Compound  Symmetry  System  Method  Remark  Result
Ir(111) with adsorbed N2  -  -  optB88-vdW//rev-vdW-DF2  the same calculation in rev-vdW-DF2 missed its lab check  adsorption energy (negative if bound) -0.60 eV; formation energy (against NH3(g) and H2(g)) 0.95 eV
a-InGaZnO4 (cooling rate 3 K/ps)  -  O atom (bonded to 4 In and 1 Zn; 2.68 Å from the defect) at an O vacancy holding one H (charge -1; as H on metal; the missing O was bonded to 2 In and 1 Ga; nearest metals Ga at 1.7 Å, In at 1.8 Å, In at 2.2 Å, Ga at 3.3 Å and Zn at 3.5 Å)  r2SCAN  not checked against measurements; a learned potential made the glass; it may ionize in a larger cell; metals trap two of the electrons, and in HSE06 such forms are almost never as stable as charge +1; without the cell's charged background, about 0.2 eV higher per unit of positive charge; with the core hole its sign may differ  initial-state O 1s binding-energy shift (relative to its element's mean in the defect-free film) -0.23 eV; initial-state O 1s binding-energy shift (relative to the same atom without the defect) -0.30 eV
amorphous indium-gallium oxide (3:1 In:Ga)  -  O atom (bonded to 4 In; 3.48 Å from the defect) at interstitial H (charge +1; as a hydroxyl; nearest metals In at 2.7 Å, In at 2.8 Å, In at 2.8 Å, Ga at 3.0 Å and In at 3.2 Å)  r2SCAN  not checked against measurements; a learned potential made the glass; includes a lasting rearrangement of the glass; without the cell's charged background, about 0.2 eV higher per unit of positive charge; with the core hole its sign may differ  initial-state O 1s binding-energy shift (relative to its element's mean in the defect-free film) -0.11 eV; initial-state O 1s binding-energy shift (relative to the same atom without the defect) -0.45 eV
formation of cyclo[CH2CH2CHCHCH]* and H* from cyclo[CH2CH2CH2CHCH]* on the Ru(10-15) facet  -  -  rev-vdW-DF2  -  C-H distance in the transition state (breaking bond) 1.44 Å; magnitude of the transition state's imaginary frequency (rigid slab) 785 cm-1; net Bader charge on the adsorbate in the transition state -0.24 e; zero-point correction to the forward barrier -0.12 eV
reaction Al(CH3CH(CH2)CH3)2(CH2CHCH2)* → Al(CH3CH(CH2)CH3)(CH2CHCH2)* + CH3CH(CH2)CH3* on Al/Rh-terminated RhAl(110)  -  -  harmonic transition-state theory on rev-vdW-DF2  this method missed its lab check on barriers; no saddle was found on the path  log10 of the backward rate constant in s⁻¹ (300 °C, per site at unit coverages) 10.3; log10 of the reaction probability per collision from the gas (300 °C) 0.0
gaseous TaCl4(OAc)  -  name: (acetato)tetrachlorotantalum  PBE0-D3(BJ)//ωB97X-D3(BJ)  not checked against measurements  vertical ionization energy 10.61 eV; adiabatic ionization energy 9.82 eV; vertical electron affinity 2.03 eV; adiabatic electron affinity 2.27 eV; anion vertical detachment energy 2.57 eV
the aqueous conversion of [Ta(HPO4)(OH)4(H2O)]⁻ (octahedral, singlet, ligand bound by 1 phosphoryl O, protonated at phosphoryl O) to [Ta(H2PO4)(OH)5]⁻ (octahedral, singlet, ligand bound by 1 phosphoryl O, protonated at phosphoryl O ×2)  -  balanced by liquid water; ligand, in any protonation state: phosphate  PBE0-D3(BJ)/SMD//B3LYP-D4 with no outer waters  not checked against measurements  standard Gibbs energy change at 25 °C 4.5 kJ/mol
m-ZrO2(-111) hydroxylated with 4.5 bridging OH nm⁻²  -  reaction Si(nPr)(OMe)3 → Si(nPr)(OMe)2* + OMe* (Si(nPr)(OMe)3 = trimethoxy(propyl)silane), supercell area of 1.33 nm²  r2SCAN+rVV10  this method missed its lab check on barriers  transition-state energy (relative to the separated reactants) -1.63 eV
InAs  -  substitutional calcium impurity at the indium site (Ca_In), net charge -1 e  PBEsol  the host's gap nearly or wholly closes in this functional  on-site force constant of Ca (in any direction) 6.2 eV/Å²
clean wurtzite ZnO(10-10)  -  Cl atom (bonded to 2 Zn of the surface) of the adsorbed product of the step HfCl4 → HfCl3* + Cl*, adsorbed at a surface density of 0.75 × 10¹⁴ per cm²  HSE06 ΔSCF on r2SCAN+rVV10 geometries  its lab check passed, but had no case like this; the product may have lower forms  core-level Cl 2p3/2 binding energy (from the vacuum level of the adsorbate-free surface, calibrated to one measured line) 203.50 eV
Al  Fm-3m  in compression along [111], other stresses relaxed  r2SCAN  -  Young's modulus (at small strain) 124 GPa
RuAl  Pm-3m, No. 221  glide on (110) with slip vector 1/2[1-11], ε_xx = ε_yy = −2%, with x and y in the plane  r2SCAN  not checked against measurements; this method probably overstates the magnetism  unstable stacking fault energy (also relaxed sideways) 985 mJ/m²; fraction of the slip at the energy's maximum (also relaxed sideways) 0.43